Task: estimate the LDA result for 2H-aluminum monophosphide (-3.6% biaxial strain parallel to (112̄0), zero out-of-plane strain).
Answer: hole effective mass (harmonic mean over directions) 0.527 mₑ, total energy per atom referenced to zero strain 37.53 meV atom⁻¹ and mean biaxial stress (tension positive) -8.755 GPa

Task: estimate the r2SCAN result for BrClF₂Pb₂ in P4mm (+3% [100] uniaxial strain) (remark: doubtful).
Answer: hole effective mass (harmonic mean over directions) 1.259 mₑ